Calculated properties

With RPBE//rev-vdW-DF2, we obtain for the CH3Cl adsorbate on an ε-TaN(10-11) slab with N termination (remark: the same calculation in rev-vdW-DF2 missed its lab check) an energy of adsorption (negative = exothermic) of -0.46 eV and an E_f [CH4(g)/HCl(g)/H2(g) reference] of 0.48 eV.
Calculations on the P_Si–C_O pair in low quartz (silica) (charge 0, spin 1/2, about C1 symmetry, nucleus: P with 3 O at 1.57 to 1.58 Å and 1 C at 1.64 Å, part of the defect, 1.64 Å from the atom with the most spin) with PBEsol on HSE06 geometries (remark: the isotropic part lacks core polarization; in a test radical the isotropic part was over 25% off the all-electron value) yield a ³¹P isotropic hyperfine interaction a_iso of -102 MHz and a dipolar ³¹P hyperfine coupling T (A∥ = A_iso + 2T) of 14.9 MHz.